r²SCAN+rVV10 run on orthorhombic WTiV2O8 [Cmmm, #65] finished: near-Fermi-level density of states (DOS, window half-width ≈ 0.4 eV) = 0.337 states/eV per atom, spin polarization around the Fermi energy = 86.95 %, maximum site-projected spin moment = 1.441 μ_B